Computed values

With rSCAN, we obtain for tetragonal Zr2AuCd [P4mm, #99] (remark: doubtful: it includes the strain energy of another functional's geometry) a heat of formation of -0.4 eV/atom. With HISS, we obtain for rhombohedral Si2GeSn [R-3m, #166] (remark: doubtful) a theoretical minimum direct energy gap of 0.669 eV. Calculations on ZrMoN2 [P-6] with DFT (LDA) yield a DOS near EF (about ±0.4 eV) of 0.213 states/eV per atom. With BEEF-vdW, we obtain for tetragonal LaRu2P2 [I4/mmm, #139] a DOS near EF (about ±0.2 eV) of 0.564 states/eV per atom. Calculations on tetragonal InAlSe2 [I4/mcm, #140] with DFT (LDA) yield an elastic stiffness c33 of 97.93 GPa, an elastic stiffness c44 of 26.40 GPa, a highest Γ-point phonon frequency of the simulation cell of 430.0 cm-1, a νH of 0.221, a speed of sound (longitudinal, polycrystalline) of 3.809 km s⁻¹ and a transverse acoustic velocity vT in polycrystalline form of 2.280 km s⁻¹. Calculations on Ni2ZnSb [Fm-3m] with DFT-HSE06 (remark: without LO-TO splitting) yield a highest Γ-point phonon frequency of 176 cm-1. Calculations on monoclinic Ca4SeSF4 [C2/m, #12] with DFT-r2SCAN yield an effective mass of electrons of 0.62 m_0. When AlN (phase not stated) is measured, the band gap is 6.2 eV (298 K, second group's measurement, ±0.1 eV, optical absorption). Calculations on AlN [Fm-3m] with TASK yield a theoretical band-gap energy of 6.6 eV. With HISS, we obtain for SrCu2SiS4 [I-42m] an elastic stiffness c13 of 53.19 GPa, an elastic stiffness c33 of 54.60 GPa, an elastic stiffness c44 of 32.18 GPa, a νH of 0.334, a speed of sound (longitudinal, polycrystalline) of 4.888 km s⁻¹ and a transverse acoustic velocity vT in polycrystalline form of 2.442 km s⁻¹. Calculations on MnFePt4Ni4 [P2/m] with OFR2 (remark: not the ground state; doubtful: it includes the strain energy of another functional's geometry) yield an enthalpy of mixing ΔH_mix from the R-3m end members FePt2Ni2 and MnPt2Ni2 of 3.116 meV atom⁻¹. Calculations on HfCoGe2 [P4/nmm] (+3% biaxial strain in the (110) plane) with DFT-r2SCAN yield a volume of 16 Å³/atom. With DFT-HSE06, we obtain for cubic TaRu2Al [Fm-3m, #225] (at the lattice parameters of TaCo2Al) a softest optical mode frequency at q = 0 (negative if unstable) of 221.8 cm-1. With DFT-PBEsol, we obtain for hexagonal HfNbP [P-62m, #189] (remark: doubtful) a resistivity ρ at 300 K of 159 uOhm cm. Calculations on cubic BeMg3Te4 [P-43m, #215] with SevenNet-l3i5 (machine-learned potential) yield a heat of formation of -0.7 eV/atom. With DFT (LDA), we obtain for tetragonal In2SnF4 [I4/mmm, #139] a volume of 17 Å³/atom. Experiment gives unstrained MgTe (β, wurtzite, P63mc) a band gap of 3.49 eV (direct). With DFT-HSE06, we obtain for wurtzite magnesium telluride [P6_3mc, #186] (+1.5% equibiaxial strain in (0001)) a theoretical minimum direct energy gap of 3.121 eV, a strain energy of 2.988 meV atom⁻¹ and a mean biaxial stress (tension positive) of 0.953 GPa.